DFT results

[one-shot HSE06 on r2SCAN+rVV10 orbitals and geometries] a free-standing (-111) film of 6 cation layers cut from monoclinic (P21/c) Hf0.5Zr0.5O2, Hf and Zr in alternate planes, bare, doped with 1 Y for Hf and 1 interstitial H per 44 Å² cell, dopants in the outermost cation layer (remark: the same calculation in r2SCAN+rVV10 missed its lab check): dopant segregation energy E_seg referenced to the film's middle layers (negative when segregation is favoured) = -1.770 eV per Y